Computed values

| compound | symmetry | case | theory | remark | ¹⁷O A-tensor eigenvalue of smallest magnitude [MHz] | intermediate-magnitude principal value of the ¹⁷O hyperfine tensor [MHz] | principal component of A(¹⁷O) with the largest absolute value [MHz] | A_iso^core(¹⁷O) [MHz] |
|---|---|---|---|---|---|---|---|---|
| zircon-type ZrSiO4 | - | hydrogen–hydrogen complex (H_i–H_i), charge +1, spin 1/2, about C1 symmetry, nucleus: O with 1 Si at 1.62 Å and 2 Zr at 2.22 to 2.25 Å, 2.25 Å from the atom with the most spin | HSE06 | this charge is never the stable one | 1.72 | 6.76 | 7.17 | 0.59 |
| beta-Ga2O3 | C2/m | Be on Ga's site next to Cl on O's site, charge +1, spin 1/2, on the Ga site with 4 O at a mean 1.84 Å and the O site with 3 Ga at a mean 1.91 Å, about C1 symmetry, nucleus: O with 3 Ga at 1.88 to 2.03 Å, 2.31 Å from the atom with the most spin | HSE06 | - | -13.5 | -13.7 | -175 | 46.1 |
| HfZrO4 (HZO) | Pc | silver-on-hafnium substitution (Ag_Hf), polar orthorhombic phase, Hf and Zr in alternate (001) planes, charge -2, spin 1/2, about C1 symmetry, nucleus: O with 1 Hf at 2.06 Å, 1 Zr at 2.06 Å and 1 Ag at 2.10 Å, 2.1 Å from the atom with the most spin | HSE06 | - | -38.4 | -39.0 | -103 | 17.7 |
| monoclinic hafnium oxide | P21/c | niobium–nitrogen complex (Nb_Hf–N_i), charge +1, spin 1/2, about C1 symmetry, nucleus: O with 1 N at 1.33 Å, 1 Nb at 2.03 Å and 2 Hf at 2.52 to 2.75 Å, part of the defect, 1.33 Å from the atom with the most spin | HSE06 | this charge is never the stable one | 26.0 | 33.0 | -156 | 53.1 |